{"formula": "hexagonal K₂Mo₃As₃", "sg": "No. 187", "case": "neutral interstitial hydrogen (Hᵢ), 32-atom cell", "xc": "r²SCAN+SOC", "N(E) within ~0.4 eV of EF [states/eV per atom]": 0.432}
{"formula": "monoclinic Mo₂Sn₂SeS₇", "sg": "No. 6", "xc": "r²SCAN+rVV10", "N(E) within ~0.4 eV of EF [states/eV per atom]": 0.375, "E_mix (ref. MoSnS₄ and MoSnSe₄, both Pmmn) [meV/atom]": 1.537}
{"formula": "orthorhombic SnS", "sg": "No. 38", "case": "phosphorus atom occupying a sulfur lattice site (P_S) (4-fold site), 1 in 12", "xc": "rVV10", "N(E) within ~0.4 eV of EF [states/eV per atom]": 0.281}
{"formula": "B20 PtAl", "sg": "No. 198", "case": "germanium atom occupying an aluminum lattice site (Ge_Al), 1 in 16", "xc": "OFR2", "N(E) within ~0.4 eV of EF [states/eV per atom]": 0.128}